gaseous iPrNH2⁺, doublet, cation of: isopropylamine / ωB97X-D3(BJ) / sum of Hirshfeld atomic spin populations over the NH₂ group: 0.74